Calculated properties

Task: estimate the DFT-r2SCAN result for the Si-for-In substitution with H introduced near the bixbyite In2O3(001)/amorphous Al2O3 heterointerface (3.7 Å from interface 1, on the bixbyite In2O3 side) (remark: one site in one model; not checked against measurements).
Answer: energy change on passivation, with atoms drawn from or returned to molecular H2 and the Fermi energy at the bandgap center of bixbyite-phase In2O3 (negative if energy is released) -1.41 eV

Task: estimate the scalar-relativistic r²SCAN result for a two-atom system of uncharged Cl and Ta in free space (lowest-energy state found, ratio of the interatomic potential to the unscreened nuclear repulsion) (remark: not checked against measurements; lacks spin-orbit coupling, which matters here).
Answer: Coulomb screening function at an internuclear distance of 1 Å 0.00727, Coulomb screening function at an internuclear distance of 1.1 Å 0.00515, Coulomb screening function at an internuclear distance of 1.2 Å 0.00358, Coulomb screening function at an internuclear distance of 1.3 Å 0.00241, Coulomb screening function at an internuclear distance of 1.4 Å 0.00156 and Coulomb screening function at an internuclear distance of 1.5 Å 0.000925

Task: estimate the a collision-limit estimate on CCSD(T)//PBE0-D3(BJ) result for the gas-phase reaction SnCl2(OH)2 → SnCl(OH)2 + Cl (remark: not checked against measurements).
Answer: log10(k∞,max/s⁻¹) at 200 °C -22.6, log10(k∞,max/s⁻¹) at 300 °C -15.7 and log10(k∞,max/s⁻¹) at 400 °C -10.9

Task: estimate the scalar-relativistic r²SCAN result for an isolated pair of neutral Al and Os atoms (lowest electronic state found, head-on collision, by centre-of-mass energy) (remark: not checked against measurements; lacks spin-orbit coupling, which matters here).
Answer: apsis of the collision at 1 eV 1.754 Å, apsis of the collision at 3 eV 1.678 Å, apsis of the collision at 10 eV 1.509 Å, apsis of the collision at 30 eV 1.289 Å and apsis of the collision at 100 eV 1.023 Å